First-principles data

LaNbMoAl₄ [I4̄m2, #119] by r2SCAN -> magnetic moment 0.00 μB/atom
FePd2 [P63/mmc] by r2SCAN (remark: the magnetic order is undecided) -> magnetic moment 1.26 μB/atom